Calculated properties

hybrid DFT (HSE06) predicts that interstitial hydrogen in amorphous In2O3 (180-atom sample no. 6) (remark: a learned potential made the glass; not checked against measurements; the RPA puts such levels lower in energy) has a charge transition level ε(+1/-1) below the CBM using the lowest-energy site of each charge state (-1 state restricted to the hydride) of -1.28 eV and an energy separation E_C − E_T for the +1/-1 transition between the lowest-energy sites of the two charge states of -1.10 eV.

rev-vdW-DF2//r2SCAN+rVV10 gives the reaction [C6H6N]* + MoO2Cl2 → Cl* + [C6H6N]MoO2Cl at a full inhibitor layer of aniline (bound by aniline + OH* → C6H6N* + H2O; 2.7 per nm²) on amorphous MoO3 with 4.1 OH per nm² (a model of molybdenum's native oxide) (1.46 nm² cell) (remark: not checked against measurements; one patch of a glass that a learned potential made) an energy of the adsorbed products relative to the separated reactants of -0.49 eV and an overall energy change of reaction from isolated reactants to isolated products of 0.36 eV.

harmonic transition-state theory on r2SCAN+rVV10//rev-vdW-DF2 predicts that the reaction CH3CCH2* → CH2CCH2* + H* on Al-terminated RuAl(100) (remark: the same calculation in rev-vdW-DF2 missed its lab check on barriers) has a log10 k_fwd (s⁻¹) at 200 °C of -2.1, a log10 k_fwd (s⁻¹) at 300 °C of 0.4, a log10 k_fwd (s⁻¹) at 400 °C of 2.1 and a log10 of the reverse rate constant in s⁻¹ at 300 °C, per site at unit coverages of 3.1.

hybrid DFT (HSE06) predicts that an N vacancy near the interface of a SiO2 layer on top of Si3N4 (1.1 Å into the amorphous SiO2 from interface 1, at a site bonded to 3 Si) (remark: one site in one model; this method missed its lab check) has a Fermi contact coupling of 29Si at the atom carrying the most spin, charge state 0 of -961.7 MHz.

hybrid DFT (HSE06) gives a Hf atom occupying a Ga lattice site (Hf_Ga) in indium gallium zinc oxide (R3m) (remark: a further charge may be stable; this method missed its lab check) a most positive stable charge state of 1 e and a lowest stable charge state q of 0.00 e.

hybrid DFT (HSE06) predicts that an O vacancy (charge +1; the missing O was bonded to 1 In and 2 Ga; nearest metals Ga at 1.8 Å, In at 2.3 Å, Ga at 3.0 Å, Zn at 3.1 Å and Ga at 3.4 Å) in non-crystalline In–Ga–Zn oxide with [In]:[Ga]:[Zn] = 1:1:2 (remark: not checked against measurements; a learned potential made the glass; it may ionize in a larger cell) has a relative energy referenced to the average of the two adjacent charge states (if positive, not stable at any Fermi level) of 0.48 eV.

r2SCAN+rVV10 gives single Cs atom on free-standing monolayer 1H-MoS2 with a V_MoS6 vacancy complex (one Mo and its six S neighbours missing) (at the transition state for passing through) a d_⊥ from the sheet mid-plane of 0.01 Å, a Cs Bader charge of 0.52 e, a Hirshfeld spin moment of Cs of 0.03 μB, a total magnetisation of 1 μB, a shortest Cs-Mo distance of 3.17 Å and a shortest Cs-S distance of 3.66 Å.

one-shot HSE06 on r2SCAN+rVV10 orbitals and geometries gives a Pca2_1 HfO2 (101) slab in vacuum (8 cation layers) (polar axis c, with 1 × (O replaced by N on the positive face and H⁺ added on the negative face) per 36 Å² cell) (remark: not checked against measurements; sensitive to the arrangement of H) an ionization energy shift with respect to the bare film (referenced to the bulk band edge, average of both faces) of -0.32 eV.

rev-vdW-DF2 predicts that Mo(111) with adsorbed CH3CO has a smallest bond length between C of the adsorbate and Mo of the surface of 2.12 Å, a smallest bond length between O of the adsorbate and Mo of the surface of 2.09 Å, a r_max(C–H), adsorbate-internal bonds of 1.11 Å, a C–C bond distance in the adsorbate of 1.51 Å and a length of the C–O bond in the adsorbed state of 1.34 Å.

DFT (PBEsol) predicts that a single Ru adatom at a close-packed step of W(110) (remark: the same calculation in r2SCAN+rVV10 missed its lab check on metal adatoms) has a step-foot adsorption energy, E_ads = E(slab+atom) − E(slab) − E(atom) of -7.793 eV.

r2SCAN+rVV10//rev-vdW-DF2 predicts that Co/Si-terminated CoSi(100) with an adlayer of N atoms (1.17 nm² cell) (remark: not checked against measurements; lies above a mixture of thinner and denser layers in rev-vdW-DF2; the slab's lower magnetic state isn't used) has a mean energy of formation per adsorbate from N2(g) at 5.1 per nm² of -0.05 eV.

HSE06 on r2SCAN geometries predicts that an H atom (neighbours In at 1.92 Å (which has 4 O), In at 1.97 Å (4 O), In at 2.39 Å (5 O); nearest O at 2.66 and 2.79 Å) at an O vacancy holding two H (charge +2; as one H on metal and a hydroxyl; the missing O was bonded to 3 In; nearest metals In at 2.1 Å, In at 2.1 Å, In at 2.3 Å, In at 3.4 Å and In at 3.6 Å) in a-InZnO (In:Zn = 5:1) (remark: such values missed their lab check, which had only other elements; a learned potential made the glass; includes a lasting rearrangement of the glass) has a C_Q (e²qQ/h) of ²H of 0.052 MHz and an asymmetry η_Q of the quadrupole coupling tensor of 0.19.

r2SCAN+rVV10//rev-vdW-DF2 predicts that the reaction MoNF4* + H* → MoNF3* + HF* on Mo/N-terminated β-Mo2N(001) (remark: this method puts whole depositions too far uphill) has a reaction energy with each species adsorbed separately of 0.91 eV.

r2SCAN+rVV10//rev-vdW-DF2 predicts that the reaction Ni(iPr-amd)* → Ni(CH3CH(CH3)NC(CH2)NCH(CH3)CH3)* + H* on Si-terminated NiSi2(111) (iPr-amd: N,N'-diisopropylacetamidinate) (remark: the same calculation in rev-vdW-DF2 missed its lab check; the barrier may be too low, as DFT didn't follow the whole path) has an activation energy from the adsorbed reactant of 1.55 eV.

RPBE on r2SCAN+rVV10 geometries predicts that a short-circuited Pt(111)/wurtzite GaN(0001)/Pt(111) capacitor (8 cation planes thick, fcc Pt strained to fit the film, abrupt single-domain model) (remark: the same calculation in r2SCAN+rVV10 missed its lab check; includes any change in the interface's bonding) has a ΔΦ_B for electrons (P away from electrode − P toward electrode) of -0.09 eV.

PBEsol (partly with r2SCAN force constants) + T-matrix and Boltzmann transport predicts that a Bi atom occupying a Si lattice site (Bi_Si) in 4H-silicon carbide (4H polytype, hexagonal (h) Si site, charge +1, no free-carrier scattering, 1e20 defects/cm³, averaged over directions) (remark: the same calculation in r2SCAN missed its lab check on dopants that give free carriers; the defect's scattering is probably a little low; from a small supercell, whose images affect the defect strongly) has a κ_ph at 300 K for a 20 nm phonon-boundary scattering length of 25.3 W/mK, a κ_ph at 300 K for a 100 nm phonon-boundary scattering length of 53.8 W/mK and a κ_ph at 300 K for a 1000 nm phonon-boundary scattering length of 81.6 W/mK.

DFT (r2SCAN) predicts that titanium at the [1-10] tilt Σ11 (113) symmetric coincidence-site-lattice grain boundary in FCC Cu (substituting for Cu 1.2 Å from the boundary plane, one solute atom per 0.85 nm²) (remark: this method missed its lab check) has a segregation energy from substitutional solution in bulk copper (negative when the solute is bound) of -0.05 eV.

RPBE//r2SCAN+rVV10 gives the etch reaction MgF2(s) + HCOOH(g) → MgF(HCOO)(g) + HF(g) of bulk MgF2 (P42/mnm) (remark: only r2SCAN+rVV10 has a lab check's verdict) a net reaction energy per atom removed of 2.72 eV.

r2SCAN+rVV10 predicts that the reaction N-H* + SiMe3(NMe2) → N-SiMe3* + HNMe2 (first ligand exchange) on GaN(10-10), with one NH2 on each top Ga and one H on each top N (0.99 nm² cell) (remark: not checked against measurements) has an adsorption energy before reaction, E(adsorbed) − E(separated) of -0.62 eV, a reaction energy after desorption of the gaseous product, relative to the separated reactants of -0.26 eV, a reaction energy from separated reactants to adsorbed products, before desorption of -0.68 eV and a desorption energy of the gaseous product of 0.42 eV.

hybrid DFT (HSE06) gives a Nb atom occupying a Si lattice site (Nb_Si) in quartz (silica) (P3_221) (charge -1, spin 1, about C2 symmetry, nucleus: O with 1 Si at 1.58 Å and 1 Nb at 1.97 Å, 1.97 Å from the atom with the most spin, mean of 2 alike) a ¹⁷O Fermi contact term of 3.50 MHz, a uniaxial hyperfine constant b of the oxygen-17 nucleus (A∥ = a + 2b) of -1.89 MHz, a ¹⁷O NQCC of -2.70 MHz, an asymmetry of the EFG tensor of 0.45, a spin-up minus spin-down electron count in the atom's Voronoi cell of 0.081 electrons and a s-projected spin magnetization within the atom's PAW sphere of -0.001 electrons.

PBE0-D3(BJ) predicts that the gas-phase reaction Zr(NMe2)4(OMe2) → Zr(NMe2)4 + Me2O has an interatomic distance from zirconium to the oxygen atom of the leaving ligand in the reactant of 2.528 Å, a cumulative Wiberg-Mayer bond order of the leaving ligand to the remaining fragment of 0.16, a k_rel (relaxed force constant) of the bond undergoing dissociation of 35 N/m, a net Bader charge on the leaving group in the reactant of 0.00 e and a bond snapping energy (electronic, unrelaxed fragments) of 70 kJ mol⁻¹.

r2SCAN+rVV10 gives the reaction Ga* + 3 F* + 3 HCOOH(g) → Ga vacancy + Ga(HCOO)3(g) + 3 HF(g) at a top Ga atom (originally bonded to 5 F) on GaF3(01-12) slab at its fivefold-coordinated site (2.01 nm² cell) (remark: this method missed its lab check on which materials etch) a net reaction energy per atom removed of 4.03 eV.

r2SCAN+rVV10 predicts that initially bare Pt(111), after adsorbing 1.2 I per nm² (0.80 nm² cell) (remark: r2SCAN+rVV10's magnetism here may be an artefact; this method missed its lab check on level shifts) has a WF of 5.16 eV and a work function change relative to the unmodified surface of -0.64 eV.

detailed balance with unit sticking on optB88-vdW//rev-vdW-DF2 gives C2H4 adsorbed on the Si-terminated CoSi2(111) surface (remark: the same calculation in rev-vdW-DF2 missed its lab check on binding energies) a log10(k_d/s⁻¹) for desorption at 200 °C of 10.8, a log10(k_d/s⁻¹) for desorption at 300 °C of 11.9 and a log10(k_d/s⁻¹) for desorption at 400 °C of 12.6.

r2SCAN+rVV10 gives a freestanding (001)-oriented tetragonal ZrO2 (P42/nmc) thin film with a thickness of 6 cation layers (indexed on a 3.6 × 3.6 × 5.2 Å cell, with 2 HF taken up on each face per 26 Å² cell) (remark: the same calculation in HSE06 missed its lab check; it may have no barrier to the lower form; sensitive to the arrangement of H; only metastable; the k-mesh can miss a band edge) an ionization energy from the bulk VBM averaged over both surfaces of 8.07 eV.

HSE06 on r2SCAN geometries gives a Zn atom (bonded to 4 O; 3.66 Å from the defect) at an O vacancy holding one H (charge +1; as H on metal; the missing O was bonded to 4 Zn; nearest metals Zn at 2.0 Å, Zn at 2.1 Å, Zn at 2.2 Å, Zn at 2.6 Å and Zn at 3.6 Å) in a-InZnO (In:Zn = 1:5) (remark: such values missed their lab check; a learned potential made the glass; includes a lasting rearrangement of the glass) an electric quadrupole interaction constant C_Q(⁶⁷Zn) of 24.3 MHz.

rev-vdW-DF2 gives Al(iPr-amd)(CH3)/NiAl(110) (Al/Ni termination) (iPr-amd: N,N'-diisopropylacetamidinate) (remark: this method missed its lab check) a formation energy relative to Al(s), CH4(g), NH3(g) and H2(g) of 4.67 eV.

RPBE//r2SCAN+rVV10 predicts that the ligand transfer F* + CCl4 → Cl* + CFCl3, which hands Cl to a top Ga atom (originally bonded to 3 F and 2 O) on fluorinated (010)-oriented beta-phase Ga2O3, fluorine areal density 11.6×10¹⁴ cm⁻² (1.37 nm² cell) (remark: r2SCAN+rVV10 missed its lab check on barriers; includes a rearrangement after desorption; the saddle may be that of another motion; the surface is metastable, as it has a lower form) has an overall activation energy with desorption included, taken as the largest climb from any state to a later one of 0.85 eV.

hybrid DFT (HSE06) gives a zinc divacancy (V_Zn–V_Zn) in sphalerite (zinc sulfide) (in its lowest form at each charge) (remark: the pair may not be bound; not checked against measurements) a hydrostatic strain-induced shift in formation energy for charge state q = -3 at ΔV/V = -1.5%, with E_F at the valence band maximum of -102 meV, a hydrostatic strain-induced shift in formation energy for charge state q = -3 at ΔV/V = +1.5%, with E_F at the valence band maximum of 66 meV, a formation energy relative to the unstrained crystal at -2% biaxial strain in the (001) plane, most stable orientation, defect charge -3, Fermi energy at the valence band edge of -331 meV, a formation energy relative to the unstrained crystal at +2% biaxial strain in the (001) plane, most stable orientation, defect charge -3, Fermi energy at the valence band edge of -245 meV, an E_form(ε = -1%) − E_form(ε = 0), uniaxial σ ∥ [110], q = -3, E_F = E_V, lowest-energy orientation of -175 meV and an E_form(ε = +1%) − E_form(ε = 0), uniaxial σ ∥ [110], q = -3, E_F = E_V, lowest-energy orientation of -68 meV.

optB88-vdW//rev-vdW-DF2 gives the decomposition of surface-bound H2 to 2 surface-bound hydrogen atoms on the Ru(10-15) facet (remark: the same calculation in rev-vdW-DF2 missed its lab check; it probably has a faster way to split) an activation energy from the adsorbed reactant of 0.12 eV and an E_TS relative to the gas-phase reactant of -0.42 eV.

r2SCAN (VASP) predicts that N_Ge at the (111) intrinsic stacking fault in germanium (Fd-3m) (charge +1) has a Bader charge on N at the site closest to the fault plane of -1.3 e, a minimum N–Ge separation for the site nearest the fault plane of 2.120 Å, an off-center displacement of N at the site closest to the fault plane of 0.03 Å, a net atomic charge of N from Bader analysis, far from the fault of -1.3 e, a distance from N to its nearest Ge neighbor in the bulk-like region far from the fault of 2.137 Å and a distance of the N atom from its ideal site in the bulk-like region far from the fault of 0.00 Å.

r2SCAN+rVV10 gives a Pca2_1 Hf0.5Zr0.5O2 (100) slab in vacuum (6 cation layers) (polar axis c, Hf and Zr in alternate planes, with 2 H2O taken up on each face per 26 Å² cell) (remark: not checked against measurements; sensitive to the arrangement of H) a vacuum level of the positively polarized surface relative to the negatively polarized surface of 0.08 eV and an ionization energy shift with respect to the bare film (referenced to the bulk band edge, average of both faces) of -1.84 eV.